DFT results

crystal	space group	functional	ε_elec from r2SCAN
Bi2Na3SbSe6	C2/m, no. 12	DFT-r2SCAN	9.72
lithium nitrate	R-3c, no. 167	DFT-r2SCAN	2.56
Na2HgGeO4	Pmn21	DFT-r2SCAN	3.51
Li2CdSnTe4	I-42m	DFT-r2SCAN	6.96